## In3TiSn2O6 (C2/m), C2/m order with 56% unlike pairs
DFT-HSE06 results
calculated band gap: 0.00 eV

## MoPdPt (Cmmm)
BEEF-vdW results
volume: 15.6 Å³ per atom

## IrGe2 (Fm-3m)
BEEF-vdW results
energy of formation: -0.18 eV per atom

## K2ScTlI6 (R3)
PET-MAD-S 1.6+D3(BJ) (machine-learned potential) results
bulk modulus: 12 GPa